formula & method & remark & result \\
\hline
As-on-Si defect in atomic layer 4 (site 2, next to 4 Si atoms) of the Si/amorphous Co0.50Si0.50 junction, sample 2 & r2SCAN & - & change in volume relative to the undoped structure 2.50 Å³; energy remaining after the dopant is removed 0.00022 eV; absolute residual volume change after dopant removal 0.21 Å³ \\
Σ3 (110) twist boundary in molybdenum with sulfur replacing the host atom at the large-volume site & LDA (VASP, on a learned potential's structure, mesh ang: 32) & - & segregation energy per defect -0.68 eV; interfacial energy of the grain boundary 0.11 J/m^2 \\
P diffusion via the Ge-O-Si³⁺ path (Ge on one Si³⁺ site) at the SiO2/Si(111) interface (model A, across 36, ∠Si-O-Si = 152°) & HSE06 (VASP, on a learned potential's structure, cutoff ev: 650, fock grid: Normal, spin orbit: False) & - & ΔEf referenced to the same atom in the Si crystal 2.36 eV \\
Σ11(113) coincidence-site-lattice boundary in copper hosting carbon in interstitial cavity 1 (cell size ×2) & PET-MAD (a learned potential) & - & segregation energy per defect -0.68 eV; interfacial energy of the grain boundary -0.16 J/m^2; grain boundary excess volume 0.264 Å \\
O* on strained Mo(110) (ε = -2%) & r2SCAN (VASP, free layers: 2, k points: 12, layers: 4) & - & O adatom adsorption energy (1/4 ML) -4.39 eV; differential adsorption energy of oxygen on going from 1/4 to 1/2 monolayer -4.04 eV; adsorption energy E_ads of the O added between 1/2 and 1 ML -3.46 eV \\
P for Si in plane 3 (site 4, with 4 Si as neighbours) at a contact of amorphous Ti0.50Si0.50 on Si, sample 14 & a tunnelling model on HSE06+SOC & - & log10 of the specific contact resistance in Ω cm² -9.22 \\
Σ5 twist (100) grain boundary in Cu with S in hole 2 and S in hole 3 and C for its roomy atom and its tight atom taken out & LDA (VASP, on a learned potential's structure, grain ang: 13, mesh ang: 32, relaxed ang: 8) & - & segregation energy per defect -0.22 eV \\
P migration along the Si⁰–Si²⁺–O path at the Si(001)/SiO2 interface (model B, entry 29, Si–Si bond length 2.36 Å, Si–O–Si bond angle 143°) & HSE06 (CP2K, on relaxed structures, arrangements: 3) & - & final-state energy relative to the initial state of the hop -0.08 eV \\
O_ads on W(110) (O2 dose 17 L, dosing temperature 350 K) & r2SCAN (VASP) & - & differential O adsorption energy at the final coverage -4.25 eV; average adsorption energy per O atom -4.28 eV \\
C dopant occupying Si site 1 in layer 3 of an amorphous Ti0.50(Si,Ge)0.50 contact to Si0.5Ge0.5 (3 Ge and 1 Si nearest neighbors, sample 17) & r2SCAN & - & change in volume relative to the undoped structure -13.0 Å³; energy remaining after the dopant is removed -3e-05 eV; absolute residual volume change after dopant removal 0.30 Å³ \\
Cu Σ5(310) grain boundary & r2SCAN (VASP, on a learned potential's structure, coarse mesh) & - & interfacial energy of the grain boundary 0.97 J/m^2 \\
Sb-on-Si defect in atomic layer 2 (site 1, next to 4 Si atoms) of the Si/amorphous Mo0.33Si0.67 junction, sample 4 & r2SCAN (VASP, relaxed, force limit: 0.01, spin orbit: False) & - & segregation energy ΔE_seg vs. bulk -0.68 eV; change in electron barrier height (ΔΦB,n) -0.394 eV; change in volume relative to the undoped structure 8.46 Å³ \\
Sb for Ge in plane 4 (site 6, with 2 Ge and 2 Si as neighbours) at a contact of amorphous Ti0.50(Si,Ge)0.50 on Si0.5Ge0.5, wide sample 6 & a tunnelling model on r2SCAN (VASP, relaxed) & - & log10 of the specific contact resistance in Ω cm² -9.27 \\
As for Si in plane 1 (site 3, with 4 Ti and 2 Si as neighbours) at a contact of amorphous Ti0.50Si0.50 on Si, sample 7 & r2SCAN (VASP, relaxed) & - & segregation energy ΔE_seg vs. bulk -1.19 eV; change in electron barrier height (ΔΦB,n) -0.04 eV; change in volume relative to the undoped structure 3.12 Å³ \\
O-decorated Σ3(111) boundary in Cu (interstitial position 1, 2× supercell) & LDA (CP2K, on a learned potential's structure, mesh ang: 28, transmission mesh ang: 130) & - & GB resistance-area product (RA) 1.113 fΩ m² \\
oxygen adsorbed on +2.5%-strained Ag(111) with a subsurface Au layer & the mean of r2SCAN and BEEF-vdW & - & O adatom adsorption energy (1/4 ML) -0.57 eV; energy change ΔE for reversing the order of the top two layers beneath an oxygen adlayer 0.10 eV per atom \\
a Σ5(210) grain boundary in Cu with S in hole 1 & r2SCAN (VASP, on a learned potential's structure, cutoff ev: 450, mesh ang: 32) & - & segregation energy per defect -1.20 eV; interfacial energy of the grain boundary -0.33 J/m^2 \\
As_Ge at the a-Ti0.50(Si,Ge)0.50/Si0.5Ge0.5 contact (plane 5, site 3, 2 Ge + 2 Si neighbours, sample 22) & HSE06+SOC & - & segregation energy ΔE_seg vs. bulk -0.44 eV; change in electron barrier height (ΔΦB,n) -0.857 eV \\
interstitial Se in the amorphous film of an a-Hf0.50Si0.50/Si contact (site 3, 2 Hf and 5 Si neighbors, sample 4) & a tunnelling model on HSE06+SOC & - & log10 of the specific contact resistance in Ω cm² -9.26 \\
Pb migration along Si⁰–Ge–O (Ge replacing Si³⁺) at the Si(001)/SiO2 interface under +2.5% strain (model A, entry 1, Si–Si bond length 2.39 Å, Si–O–Si bond angle 118°) & r2SCAN (CP2K, on a learned potential's structure, basis: TZVP, spin orbit: False) & - & final-state energy relative to the initial state of the hop -1.32 eV \\
B substituting for Si in the film (site 2, 3 Ti and 3 Si neighbors) of the amorphous Ti0.50Si0.50/Si contact (wide sample 6) & r2SCAN & - & change in volume relative to the undoped structure -5.76 Å³; energy remaining after the dopant is removed 0.00098 eV; absolute residual volume change after dopant removal 0.37 Å³ \\
B hopping along Si³⁺-O-Ge(for Si⁴⁺) at a Si(110)/SiO2 interface, model E (across 2: Si-O-Si 121°) & HSE06 & - & ΔEf referenced to the same atom in the Si crystal 2.56 eV; final-state energy relative to the initial state of the hop -0.920 eV \\
As diffusion via the Se-Si¹⁺-O pathway (Se substituting for Si⁰) at the SiO2/Si(110) interface (model A, -1.2% strain, entry 27, d(Si-Si) = 2.33 Å, ∠Si-O-Si = 143°) & HSE06 (VASP, on a learned potential's structure, mesh: 2, spin orbit: False) & - & migration barrier Em 0.59 eV \\
O/Tb(0001) adsorption system & the mean of r2SCAN and BEEF-vdW & unreliable for Cr and the heavier lanthanides; may be unconverged & ΔΦ at 1/4 ML 0.28 eV \\